the aqueous cleavage of the Si-N bond of Si(OH)3-NH2 (a cluster model of silicon nitride) by HF with H3O⁺, 3 further explicit waters, etchant at 1 mol/L, its parts already together, associative path; DLPNO-CCSD(T)/CBS//B3LYP-D4 plus ωB97M-V/SMD solvation (remark: this method missed its lab check; ωB97M-V's Si-N barriers are far below those from measured etch rates); overall free-energy barrier ΔG‡ (25 °C, largest climb from the reactants or any earlier minimum): 24.0 kJ mol⁻¹; log10 of the per-bond transition state theory rate in s⁻¹ at 25 °C with 1 M preformed etchant complex: 8.6
bixbyite In2O3 (Ia-3), interstitial O next to interstitial O, in its lowest form at each charge; HSE06 (remark: the supercell may bias an open shell's anisotropy; not checked against measurements); (dE_f/dε_∥)_min over orientations, (001) biaxial strain, tension positive, q = +1, EF = E_VBM: -219 meV/%; maximum dE_f/dε over defect orientations for biaxial tensile strain in the (001) plane, q = +1, EF at the VBM: -189 meV/%; minimum ∂E_form/∂ε over orientations, uniaxial tension along [110] with lateral relaxation, charge state +1, Fermi level at Ev: -133 meV/%; upper limit over orientations of the formation energy vs. tensile strain slope, uniaxial stress along [110], charge +1, Fermi energy at the valence band edge: -15 meV/%
AlHF2/RuAl(100) (Al-terminated); detailed balance with unit sticking on RPBE//rev-vdW-DF2 (remark: the same calculation in rev-vdW-DF2 missed its lab check on binding energies); common logarithm of the desorption rate coefficient k_des in s⁻¹ at 200 °C: -1.5; common logarithm of the desorption rate coefficient k_des in s⁻¹ at 300 °C: 1.8; common logarithm of the desorption rate coefficient k_des in s⁻¹ at 400 °C: 4.1
(10-14) surface of CoCl2, reaction Co* + 2 Cl* + CH3CN(g) → Co vacancy + CoCl2(CH3CN)(g) at a top Co atom (originally bonded to 5 Cl), 1.49 nm² cell; ωB97M-V//r2SCAN+rVV10 (remark: not checked against measurements); overall reaction energy per atom removed: 2.27 eV
carbon (Fd-3m), substitutional bromine impurity; r2SCAN with HSE06 band edges; maximum stable charge state, q_max: 3 e; lowest thermodynamically stable charge state: -1 e
unsupported (001) nanosheet comprising 6 cationic layers of t-HfO2 (P42/nmc), indexed on a 3.6 × 3.6 × 5.2 Å cell, with 1 H2O taken up on each face per 25 Å² cell; r2SCAN+rVV10 (remark: not checked against measurements; the film left that phase as it relaxed, and what it became depends on the search); cation layer 1 effective coordination number (layers numbered from the surface, mean of top and bottom): 6.2; cation layer 2 effective coordination number (layers numbered from the surface, mean of top and bottom): 6.6; cation layer 3 effective coordination number (layers numbered from the surface, mean of top and bottom): 6.8
InP (F-43m), under a constant hydrostatic tension of 2 GPa, in tension along [100], other stresses relaxed, stress and strain counted from the hydrostatic state; r2SCAN (remark: on a k-mesh that may miss the band edges); theoretical band-gap energy at 27.5% tensile elongation: 0.00 eV; theoretical band-gap energy at 30% tensile elongation: 0.00 eV; theoretical band-gap energy at 32.5% tensile elongation: 0.00 eV; theoretical band-gap energy at 35% tensile elongation: 0.00 eV; theoretical band-gap energy at 37.5% tensile elongation: 0.00 eV; theoretical band-gap energy at 40% tensile elongation: 0.00 eV
O interstitial in a stack of monoclinic HfO2(010) between two TiN(001) electrodes with 3.7 more O per nm², 10.4 Å from the electrode's outer plane at interface 1, in the monoclinic HfO2, 9.4×10¹³ per cm²; HSE06 (remark: one site in one model; the defect moves or rebonds away from this site); defect charge state q at the Fermi level of the electrode: -2 e; Bader charge transfer from defect to electrode, in electrons gained by the electrode: -0.85; shortest bond length of the O atom, to Hf: 2.02 angstrom; Q_Bader(O): -1.33 e
amorphous In-Ga-Zn oxide (In:Ga:Zn = 2:1:2), O atom (bonded to 2 Ga and 1 Zn at 1.84 to 1.96 Å), defect-free, quenched sample 3; r2SCAN with semicore states (remark: such values missed their lab check; a learned potential made the glass); nuclear quadrupole coupling constant C_Q of ¹⁷O: 4.50 MHz
germanium (100)-(2×1) surface with one OH group and one hydrogen atom per dimer and the groups lined up on one side of the row, band of the Ge-H stretch of GeH bonded to three Ge (3 modes per cell) at the reacting site after the step O-H* + HfCl4 → O-HfCl3* + HCl, 1.3 nm² cell; rev-vdW-DF2 (remark: the product may have lower forms); average bond length for the stretching mode: 1.549 angstrom
O-site vacancy in 1:5 In:Ga amorphous oxide (cation atomic ratio), mean over 3 sites with 4 Ga around the O site; HSE06 (remark: a learned potential made the glass; probably too shallow; leaves out levels buried in the valence band); position of the filled Kohn-Sham defect state relative to the CBM, q = 0: -1.76 eV
Al3Ru2 (I4/mmm), stoichiometric crystal; r2SCAN + transition-state theory with r2SCAN vibrations (remark: this method missed its lab check on diffusion in compounds; a lower path may exist; uses lower magnetic states in which it wasn't relaxed); diffusion activation energy Q of Ru in the c direction at 300 °C (net atomic transport, not tracer): 6.11 eV; log₁₀ of the c-axis Ru diffusivity for net mass transport (not the tracer diffusivity) in cm²/s at 100 °C: -82.0; log₁₀ of the c-axis Ru diffusivity for net mass transport (not the tracer diffusivity) in cm²/s at 300 °C: -53.4; log₁₀ of the c-axis Ru diffusivity for net mass transport (not the tracer diffusivity) in cm²/s at 400 °C: -45.4; c-axis diffusion prefactor D0 for net mass transport of Ru (non-tracer): 2 cm²/s; Va of D_Ru parallel to the c-axis (net-transport diffusivity, not tracer): 1.64 atomic volumes
bond-breaking step that turns adsorbed Hf(NH2)I2 into adsorbed Hf(NH2)I plus iodine adatom on Hf/N-terminated HfN(100); harmonic transition-state theory on rev-vdW-DF2 (remark: this method missed its lab check on barriers; the program warned about an electronic state); log10 of the reverse rate coefficient in s⁻¹ per surface site at 300 °C, for unit coverages of the reacting species: 10.9
N on O's site in amorphous In-Ga-Zn oxide (In:Ga:Zn = 3:1:1), charge 0, with N bonded to Ga at 1.90 Å, In at 2.26 Å, In at 2.27 Å, In at 2.33 Å; r2SCAN (remark: a learned potential made the glass); QTAIM charge of that N atom: -1.21 e
amorphous SiCN:H with a hydrogen content of 39 at.% (simulation cell Si36N22C28H54), reaction Si-N + H2O → Si-OH + H-N of one molecule with one Si-N bond, at one 1.77 Å bond picked as typical, with the attacked Si bonded to 1 N and 3 C, and the leaving N to 3 Si at angles of 113° and 119° to the bond; r2SCAN+rVV10 (remark: this method missed its lab check on reaction energies; the glass is a bond-switching model); change in Gibbs free energy on reaction at 1 bar per gaseous species and 25 °C: 0.90 eV; change in Gibbs free energy on reaction at 1 bar per gaseous species and 400 °C: 1.53 eV; change in Gibbs free energy on reaction at 1 bar per gaseous species and 900 °C: 2.33 eV
rutile modification of TiO2, (100) film strained 50% of the way to the lattice of SnO2, space group Pnn2, the ideal rutile cell's axes; PBEsol (remark: not checked against measurements); unit-cell dimension a: 4.459 angstrom; b-axis lattice constant: 4.681 angstrom; c-axis length: 3.075 angstrom; V/Z: 32.09 Å3
ruthenium (P6_3/mmc), substitutional Rh solute on the Ru site at a coherent (10-12) twin boundary; RPBE on r2SCAN geometries (remark: not checked against measurements); segregation energy E_seg at the fault-plane site with the smaller atomic volume, negative if segregation is favourable: 0.037 eV; segregation energy at the lowest-energy site near the fault (negative = bound): -0.085 eV
sapphire (alumina), bromine substitutional on oxygen; G₀W₀@r2SCAN + r2SCAN relaxation energies (remark: an unsure finite-size correction; the carriers may be the host's own; a charge may not be stable; the host's gap may be too narrow; not converged with the cell's size; not checked against measurements); E(3+/2+) - E_VBM: 0.96 eV
Al3Hf (I4/mmm), interstitial N, D022 structure; r2SCAN; defect relaxation volume (256-site supercell): 6.4 Å3; nearest defect atom–Al distance: 1.99 angstrom; Q_Bader(N), defect atom: -2.44 e
the aqueous half-reaction [Ru(NH3)(H2O)5]³⁺ + e⁻ ⇌ [Ru(NH3)(H2O)5]²⁺; LC-ωPBE-D3(BJ)/SMD//B3LYP-D4 with no outer waters and a literature proton hydration energy (remark: the same calculation in ωB97M-V/SMD missed its lab check; the method's mean absolute error on like measurements is 0.44 V); standard electrode potential relative to the standard hydrogen electrode (SHE): 0.65 V
decomposition of surface-bound CHCF to surface-bound CCF and hydrogen adatom on Ir(111); rev-vdW-DF2 (remark: not checked against measurements); reaction energy E_rxn, non-interacting separate adsorbates: 0.77 eV
the gas-phase dissociative electron attachment e⁻ + WFCl2 → WFCl + Cl⁻; CCSD(T)//ωB97X-D3(BJ) (remark: not checked against measurements; includes a large, rough spin-orbit shift; a ground state's spin is unsure); Eth (thermochemical, 0 K): 0.62 eV
gaseous NEt2, name: diethylaminyl radical; ωB97M-V//ωB97X-D3(BJ); N 2p character of the added electron's orbital in the geometry-optimised anion: 75 %; H 1s character of the added electron's orbital in the geometry-optimised anion: 22 %; r.m.s. radius of the attached electron's orbital in the geometry-optimised anion: 1.6 angstrom
SiI2N(C(CH3)(NCH3))(CH3) adsorbed on Si-terminated IrSi(011) (axes b < a < c); rev-vdW-DF2 (remark: some starts fell apart, so it may be short-lived); longest silicon-iodine bond length in the adsorbate: 2.69 angstrom